DFT results

α-cristobalite SiO2(101) with 4.9 single silanols per nm², band of the symmetric C-H stretch of CH3 bonded to O (2 modes per cell) at the reacting site after the step O-Hf(OMe)3* + H2S → O-Hf(OMe)2(SH)* + MeOH (earlier: Hf(OMe)4 monomer binds at O-H and loses OMe as MeOH), 1.6 nm² cell by r²SCAN+rVV10 (remark: such values missed their lab check in r2SCAN+rVV10; the product may have lower forms) → lower end of the band's harmonic frequency range 2987 cm⁻¹, harmonic wavenumber of the highest mode in the band 2991 cm⁻¹
(0001) surface of β-Si3N4 bearing 6.0 NH2 and 6.0 NH per square nanometer, band of the scissor of NH2 bonded to Hf (2 modes per cell) at the reacting site after the step N-Hf(NH2)(NMe2)2* + NH3 → N-Hf(NH2)2(NMe2)* + HNMe2 (earlier: Hf(NMe2)4 binds at N-H and loses NMe2 as HNMe2, then NH3 replaces the grafted group's NMe2 with NH2, releasing HNMe2), 1.5 nm² cell by r²SCAN+rVV10 (remark: such values missed their lab check in r2SCAN+rVV10; the product may have lower forms) → lower end of the band's harmonic frequency range 1527 cm⁻¹, harmonic wavenumber of the highest mode in the band 1548 cm⁻¹
hydroxylated (-111) surface of monoclinic HfO2 with 2.3 terminal OH/nm² and 2.3 bridging OH/nm², band of the O-H stretch of weakly hydrogen-bonded OH bonded to Hf (2 modes per cell) at the reacting site after the step Mo(CO)6 → Mo(CO)5* + CO, 1.3 nm² cell by r²SCAN+rVV10 (remark: such values missed their lab check in r2SCAN+rVV10; the product may have lower forms) → lower end of the band's harmonic frequency range 3798 cm⁻¹, harmonic wavenumber of the highest mode in the band 3805 cm⁻¹
bare Mo(110), band of the antisymmetric W-F stretch of F bonded to Mo and W (2 modes per cell) at the reacting site before the step WF5* → WF4* + F* (earlier: WF6 dissociates at its bond to F), 1.1 nm² cell by r²SCAN+rVV10 (remark: such values missed their lab check in r2SCAN+rVV10) → lower end of the band's harmonic frequency range 503 cm⁻¹, harmonic wavenumber of the highest mode in the band 523 cm⁻¹
H/Si(100)-(2×1) at 1 ML coverage (one H on each dimerized Si), band of the bend of CH bonded to two C and Ru (mixed with the C-C stretch of CH bonded to two C and Ru; the 3rd highest in wavenumber of 5 such; 3 modes per cell) at the reacting site after the step Si-H* + Ru(EtCp)(dmpd) → Si-Ru(EtCp)* + Hdmpd (dmpd = 2,4-dimethylpentadienyl), 1.2 nm² cell by r²SCAN+rVV10 (remark: the product may have lower forms) → lower end of the band's harmonic frequency range 1026 cm⁻¹, harmonic wavenumber of the highest mode in the band 1063 cm⁻¹, harmonic vibrational frequency for an electric field normal to the surface 1050 cm⁻¹, harmonic frequency ω as probed by a surface-parallel IR field 1036 cm⁻¹
amorphous InGaZnO4 slab bearing 6.9 OH per square nanometer of surface, band of the Ga-O stretch of OH bonded to Ga and In (2 modes per cell) at the reacting site after the step O-GaMe2* + H2O → O-GaMe(OH)* + CH4 (earlier: GaMe3 binds at O-H and loses Me as CH4), 1.2 nm² cell by r²SCAN+rVV10 (remark: such values missed their lab check in r2SCAN+rVV10; one small patch, and a learned potential made the glass; the product may have lower forms) → lower end of the band's harmonic frequency range 524 cm⁻¹, harmonic wavenumber of the highest mode in the band 550 cm⁻¹
bare AlN(10-10), band of the torsion of CH3 bonded to N (mixed with the motion of the slab's own bonds; 5 modes per cell) at the reacting site after the step Hf(NMe2)4 → Hf(NMe2)3* + NMe2*, 0.9 nm² cell by r²SCAN+rVV10 (remark: the product may have lower forms; less sure, as it couples to atoms that were held) → lower end of the band's harmonic frequency range 317 cm⁻¹, harmonic wavenumber of the highest mode in the band 381 cm⁻¹
bare La2O3(0001) in its hexagonal phase, band of the rock of CH3 bonded to N (the 2nd highest in wavenumber of 4 such; 2 modes per cell) at the reacting site after the step SiMe3(NMe2) → SiMe3* + NMe2*, 1.2 nm² cell by r²SCAN+rVV10 (remark: such values missed their lab check in r2SCAN+rVV10; the product may have lower forms) → lower end of the band's harmonic frequency range 1121 cm⁻¹, harmonic wavenumber of the highest mode in the band 1135 cm⁻¹
pristine Rh(111) slab, band of the skeletal bend at CH bonded to two C and Co (mixed with the antisymmetric Co-C stretch of CH bonded to two C and Co; 2 modes per cell) at the reacting site after the step CoCp(CO)2 → Co(C5H5)(CO)* + CO*, 1.0 nm² cell by r²SCAN+rVV10 (remark: such values missed their lab check in r2SCAN+rVV10; the product may have lower forms) → lower end of the band's harmonic frequency range 587 cm⁻¹, harmonic wavenumber of the highest mode in the band 591 cm⁻¹
pristine Ir(111) slab, band of the rock of CH3 bonded to C (mixed with the bend of CH bonded to two C and Ru; 2 modes per cell) at the reacting site after the step Ru(EtCp)2 → C14H17Ru* + H* (Ru(EtCp)2 dissociates at a C-H bond of an ethyl's CH3), 1.0 nm² cell by r²SCAN+rVV10 (remark: such values missed their lab check in r2SCAN+rVV10; the product may have lower forms) → lower end of the band's harmonic frequency range 1054 cm⁻¹, harmonic wavenumber of the highest mode in the band 1070 cm⁻¹
surface-hydroxylated α-Al2O3(1-102) with both non-bridging (4.1 nm⁻²) and bridging (4.1 nm⁻²) OH, band of the rock of CH3 bonded to Si (mixed with the antisymmetric Si-C stretch of CH3 bonded to Si; the 3rd highest in wavenumber of 3 such; 2 modes per cell) at the reacting site after the step O-H* + SiMe3(NMe2) → O-SiMe3* + HNMe2, 1.2 nm² cell by r²SCAN+rVV10 (remark: such values missed their lab check in r2SCAN+rVV10; the product may have lower forms) → lower end of the band's harmonic frequency range 662 cm⁻¹, harmonic wavenumber of the highest mode in the band 678 cm⁻¹
pristine Ru(0001) slab, band of the bend of CH bonded to two C and Ru (mixed with the bend of CH bonded to two C; skeletal bend at CH bonded to two C and Ru; the 5th highest in wavenumber of 6 such; 2 modes per cell) at the reacting site before the step C5H5* + H* → CpH (earlier: CpH dissociates at a bond to H), 1.0 nm² cell by r²SCAN+rVV10 (remark: such values missed their lab check in r2SCAN+rVV10) → lower end of the band's harmonic frequency range 773 cm⁻¹, harmonic wavenumber of the highest mode in the band 783 cm⁻¹